Computed values

Q: What does ωB97X-D3(BJ) give for the gas-phase abstraction Rh(MeCp)(chd) + F → Rh(cyclo[C(CH2)CHCHCHCH])(chd) + HF (chd: 1,3-cyclohexadiene)?
A: The Hirshfeld charge on the Rh in the first product is 0.33 e, the F-H distance (new bond in the second product) is 0.93 Å, the F-H Mayer bond order (new bond in the second product) is 0.97 and the Hirshfeld charge on the F in the second product is -0.22 e.

Q: What does ωB97X-D3(BJ) give for gas-phase abstraction from RhH(CO)4 by atomic bromine to form Rh(CO)4 and HBr?
A: The Hirshfeld charge on the Rh in the first product is 0.12 e, the Br-H distance (new bond in the second product) is 1.42 Å, the Br-H Mayer bond order (new bond in the second product) is 0.99 and the Hirshfeld charge on the Br in the second product is -0.10 e.